Calculated properties

HSE06 ΔSCF on r2SCAN geometries gives an O atom (neighbours Ga at 1.93 Å (which has 5 O), Zn at 2.00 Å (4 O), Ga at 2.00 Å (5 O), In at 2.32 Å (6 O); 2.28 Å from the defect) at an O vacancy holding one H (charge -1; as H on metal; the missing O was bonded to 1 In, 1 Ga and 2 Zn; nearest metals Zn at 1.6 Å, Zn at 1.9 Å, Ga at 2.2 Å, In at 2.6 Å and Ga at 3.0 Å) in a-InGaZnO$_4$ cooled at a rate of 3 × 10¹² K/s (remark: not checked against measurements; a learned potential made the glass; metals trap two of the electrons, and in HSE06 such forms are almost never as stable as charge +1; without the cell's charged background, about 0.2 eV higher per unit of positive charge) an O 1s binding energy relative to the average for oxygen in the defect-free film of 0.23 eV.